First-principles data

fcc Cu(110) with a thin melt-quenched Ru overlayer (layer areal density 30 atoms/nm², average of 2 samples, 108 Å² in-plane cell) was studied in r²SCAN (remark: a learned potential made the layer), where its mean Cu-Ru bond length between added atoms and the substrate equals 2.83 Å.